DFT results

amorphous Hf0.8Nb0.2O2.1 on 4H-SiC by r²SCAN with hybrid band edges (remark: a learned potential made the glass) => valence-edge offset (barrier for holes from 4H-SiC into Hf0.8Nb0.2O2.1) 2.27 eV
tin disulfide (0001)/tetragonal hafnium oxide (101) interface by r²SCAN+rVV10 => work of separation per unit area 0.47 J/m², shortest film–substrate distance 3.06 angstrom, interface dipole -0.71 eV
Al(111) on MgAl2O4(001) (spinel structure) by r²SCAN+rVV10 => interfacial distance 2.42 angstrom
ruthenium aluminide (110)/Al-terminated Ti2AlN(0001) (211 MAX structure) by r²SCAN+rVV10 => interfacial distance 2.10 angstrom
I4/mmm Gd2BiO2(001) on Cmc21 Bi2SiO5(100) by r²SCAN+rVV10 with HSE06 band edges (remark: this method failed a lab check: a barrier's change between two metals on one substrate; 4f levels left out) => EF − Ev at the interface 2.88 eV
La3TaO7(001)/ZrCoBi(110) heterointerface by r²SCAN+rVV10 with HSE06 band edges => valence-band edge of La3TaO7 above that of ZrCoBi -2.84 eV, conduction-band edge of La3TaO7 above that of ZrCoBi 0.80 eV
a-Si0.8Zr0.2O2–silicon interface by r²SCAN with hybrid band edges (remark: a learned potential made the glass; this method failed its lab check) => conduction-edge offset (Si0.8Zr0.2O2 minus Si) 2.382 eV, valence-edge offset (barrier for holes from Si into Si0.8Zr0.2O2) 5.482 eV
lead(001)/tantalum pentoxide (100) (B-type pentoxide structure) by r²SCAN+rVV10 (remark: this method failed a lab check: a work of adhesion's change between two substrates) => interface separation energy 0.41 J/m², work of adhesion Wad (at most 2γ_metal) 0.41 J/m², Young contact angle θY 97 degrees